First-principles data

crystal, system, theory, remark, result
AlN (aluminum nitride), "Cr-for-Al substitution, charge state -1, 4 unpaired electrons, free-carrier scattering neglected, defect concentration 1 × 10²⁰ cm⁻³", PBEsol (partly with r2SCAN force constants) + T-matrix and Boltzmann transport, the same calculation in r2SCAN missed its lab check on dopants that give free carriers; leaves out scattering by the defect's spin or reorientation; sensitive to a small gap between the defect's levels, average phonon-defect scattering rate at 2 THz due to the mass difference only 0.13 ns⁻¹; average phonon-defect scattering rate at 3 THz due to the mass difference only 0.77 ns⁻¹; average phonon-defect scattering rate at 4 THz due to the mass difference only 3.3 ns⁻¹; average phonon-defect scattering rate at 6 THz due to the mass difference only 48 ns⁻¹; average phonon-defect scattering rate at 8 THz due to the mass difference only 42 ns⁻¹; average phonon-defect scattering rate at 12 THz due to the mass difference only 33 ns⁻¹
InAs (indium arsenide), "Nb-for-In substitution, q = +1, S = 1/2, n_def = 1 × 10²⁰ cm⁻³, no scattering by free electrons or holes", r2SCAN + T-matrix and Boltzmann transport, this method missed its lab check on dopants that give free carriers; leaves out scattering by the defect's spin or reorientation; the host's gap nearly or wholly closes in this functional; sensitive to a small gap between the defect's levels, average phonon-defect scattering rate at 0.5 THz due to the mass difference only 0.0024 ns⁻¹; average phonon-defect scattering rate at 1 THz due to the mass difference only 0.065 ns⁻¹; average phonon-defect scattering rate at 1.5 THz due to the mass difference only 1.3 ns⁻¹; average phonon-defect scattering rate at 2 THz due to the mass difference only 2.3 ns⁻¹